First-principles data

Calculations on the initial uptake of SiH3Cl with no inhibitor on bare Si(100), with buckled dimers (p(2×2)) versus methylated amorphous SiO2 (a model of SiOCH), with 2.8 Si-CH3 and 1.4 OH per nm² (precursor supplied at 10 Pa) with transition-state theory on rev-vdW-DF2//r²SCAN+rVV10 (no better than guessing on published processes) (remark: this method missed its lab check on sticking probabilities; first steps on ideal surfaces, not a film's selectivity; one patch of a glass that a learned potential made; the slab may have a lower form; this approach missed its lab check on selectivity) yield a log10 of the uptake rate on bare Si over that on SiOCH (400 °C) of 7.1 and a log10 of the uptake rate on bare Si over that on SiOCH (500 °C) of 6.0.